First-principles data

At the GGA-PBEsol level, the band of the Si-O stretch of OH bonded to Si (mixed with the bend of OH bonded to Si; motion of the slab's own bonds; 10 modes per cell) at the reacting site before the step O-H* + HfCp2Cl2 → O-Hf(C5H5)2Cl* + HCl on α-cristobalite SiO₂(101) with a single-silanol density of 4.9 nm⁻² (cell covering 1.6 square nanometres) (remark: not checked against measurements) shows an infrared intensity (per cell, field normal to the surface) of 670 km/mol.